[r2SCAN+rVV10] Cs3As2 in C2/c, #15: magnetization = 0.058 T, electron spin polarisation at εF = -100 %
[DFT-r2SCAN] HfVFe4 in F-43m: magnetization = 0.91 T, electron spin polarisation at εF = -38 %